Within r2SCAN meta-GGA, Fe solute at the CSL-matched Cu(111)‖Ru(0001) interface (one solute atom per 0.72 nm², matched at 13:12 surface cells, rotated by 16.1°, Ru strained by -2.7% and -2.7%) (remark: this method missed its lab check; an idealized interface, with no sites tried inside the Ru; the conductor would break within itself first) is found to have a Rice-Wang change in the work of separation per solute atom (negative if embrittling) (solute on the Cu fracture surface) of 0.38 eV and a change in the work of separation per area (solute on the Cu fracture surface) of 0.08 J/m².